Calculated properties

| Crystal | Case | Method | Remark | Thermodynamic energy threshold E_thr at 0 K [eV] |
|---|---|---|---|---|
| the gas-phase ion-pair formation e⁻ + CoI(CO) → CoI⁻ + CO⁺ + e⁻ | - | CCSD(T)//ωB97X-D3(BJ) | not checked against measurements; a ground state's spin is unsure | 14.34 |
| gas-phase dissociative electron attachment e⁻ + NEtMe2 → CH2NMe2 + CH3⁻ | parent molecule: ethyldimethylamine | r²SCAN-D4//ωB97X-D3(BJ) | not checked against measurements | 3.19 |
| gas-phase dissociative ionization e⁻ + nPrCOOH → nPr + HOCO⁺ + 2 e⁻ | parent molecule: butyric acid | B2GP-PLYP-D3(BJ)//ωB97X-D3(BJ) | this method's mean absolute error is over its lab check's limit | 11.90 |
| the gas-phase dissociative ionization e⁻ + OsMe4 → OsMe3⁺ + CH3 + 2 e⁻ | - | PBE0-D3(BJ)//ωB97X-D3(BJ) | not checked against measurements | 10.01 |